With r2SCAN+rVV10, we obtain for the etch step (*CH2)SiF2(CH3) + HF(g) + NH3(g) → *CH3 + NH3(g) + SiF3(CH3)(g) (HF breaking the last Si-C back bond, with NH3 as the proton's relay) on low-cristobalite SiO2(101) carrying 4.9 single silanol (≡Si–OH) sites per nm² (in-plane cell area of 1.63 nm²) (remark: this method missed its lab check on barriers; a higher saddle may lie on the way; a lower adsorbed state, with the proton already passed, may exist; the saddle covers only a later part of the step) an intrinsic activation barrier (referenced to the adsorbed reactants) of 1.39 eV.
With HSE06-D3(BJ)//r2SCAN+rVV10 with a ωB97M-V cluster correction, we obtain for the etch step (*N)2(*NH)SiF + HF(g) + HF(g) → (*N)2SiF2···*NH2 + HF(g) (HF adding across the Si-N back bond (to *NH), with a second HF as the proton's relay) on OH/NH-terminated β-Si3N4(0001) (6.0 OH/nm², 6.0 NH/nm²) (in-plane cell area of 1.50 nm²) (remark: r2SCAN+rVV10 missed its lab check on barriers; a higher saddle may lie on the way; the surface is metastable, as it has a lower form) an intrinsic activation barrier (referenced to the adsorbed reactants) of 0.80 eV, a transition state energy E_TS referenced to the free reactants of -0.20 eV, a reverse barrier from an intermediate of 0.23 eV and an overall activation energy (maximum energy rise from any state to any later state, desorption included) of 1.31 eV.
With rev-vdW-DF2//r2SCAN+rVV10, we obtain for the reaction RuCp2 → C10H9Ru* + H* (by C-H scission, on the surface's metal atoms; RuCp2 = bis(cyclopentadienyl)ruthenium) on bare TiN(100) surface (supercell area of 1.16 nm²) (remark: r2SCAN+rVV10 missed its lab check on barriers) a ΔE‡ (from the adsorbed state) of 1.44 eV and a ΔE_TS (vs. separated reactants) of 0.84 eV.
With r2SCAN+rVV10, we obtain for the reaction butanal → C4H7O* + H* (by C-H scission) on clean Co(0001) (supercell area of 0.84 nm²) (remark: this method missed its lab check on barriers) a ΔE‡ (from the adsorbed state) of 0.23 eV and a ΔE_TS (vs. separated reactants) of -1.11 eV.
With HSE06-D3(BJ)//r2SCAN+rVV10, we obtain for the etch step (*Si)3Si• + COF2(g) → (*Si)3SiF + COF(g) (the dangling bond taking F from COF2) on Si(111) with one F on each top Si atom (cell area 1.15 nm²) (remark: this method missed its lab check on barriers; semilocal DFT tends to lower or remove radicals' barriers) a ΔE‡ relative to the adsorbed state of 1.49 eV, an apparent activation barrier relative to the separated reactants of 1.24 eV, a reverse activation barrier relative to the adsorbed products of 1.60 eV and an overall energy barrier, desorption included (largest energy rise from any state to any later state) of 1.49 eV.
With RPBE//r2SCAN+rVV10, we obtain for the reaction C2H5O* → C2H4O + H* at a full inhibitor layer of ethanol (bound by EtOH → C2H5O* + ½ H2; 4.7 per nm²) on clean Cu(111) (supercell area of 1.48 nm²) (remark: r2SCAN+rVV10 missed its lab check on layers' densities and losses) a ΔE‡ of 1.02 eV, a ΔE_rxn to the adsorbed products of 0.50 eV, a reaction energy ΔE, products fully separated of -0.09 eV and an energy required to desorb the gaseous product of -0.59 eV.
Calculations on the reaction OctSH → C8H17S* + H* (by S-H scission; OctSH = 1-octanethiol) on amorphous Al2O3 with 7.2 OH per nm² (2.22 nm² cell) with HSE06-D3(BJ)//r2SCAN+rVV10 (remark: r2SCAN+rVV10 missed its lab check on barriers; one patch of a glass that a learned potential made; the slab has a lower form) yield a ΔE‡ (from the adsorbed state) of 0.66 eV and a ΔE_TS (vs. separated reactants) of -0.75 eV.
Calculations on the reaction SiH2Cl2(g) → SiHCl2* + H* (dissociative adsorption; SiHCl2 goes to the C atom and H to the Si atom) at two bonded surface atoms (bare Si and bare C) on otherwise H-covered 4H-SiC(11-20) (1.07 nm² cell) with r2SCAN+rVV10 (remark: this method missed its lab check on barriers) yield a transition-state energy relative to the adsorbed state of 0.12 eV, a relative energy of the transition state (zero = separated reactants) of -0.38 eV, a reverse activation energy of 2.08 eV and a max(E_j − E_i) over all states i and later states j of the reaction path of 0.12 eV.